We ran rev-vdW-DF2 on Mg_2/SiO2(101) (α-cristobalite, 2.4 OSiMe3 nm⁻², 2.4 OH nm⁻²) (lowest form found, unreacted with the surface) (remark: the same calculation in r2SCAN+rVV10 missed its lab check; an atom lies within the surface; includes the cost of raising sunken adatoms to the surface) and found that its energy released per atom when isolated adatoms aggregate into the cluster (positive if exothermic) is 0.03 eV and its dissociation energy for loss of one atom as an isolated adatom is 0.05 eV.

When an adsorbed Sn 4-mer on O-modified W(110) (2×1 adlayer, θ = 1/2, threefold-coordinated sites) (lowest form found, unreacted with the surface) is calculated with PBEsol (remark: the same calculation in r2SCAN+rVV10 missed its lab check; a larger cell may hold a lower, longer shape; the flat form isn't level), the energy released per atom when isolated adatoms aggregate into the cluster (positive if exothermic) is -0.09 eV, the dissociation energy for loss of one atom as an isolated adatom is -0.40 eV and the E_2 + E_2 − EN (adsorbed clusters, N the total number of atoms) is -0.52 eV.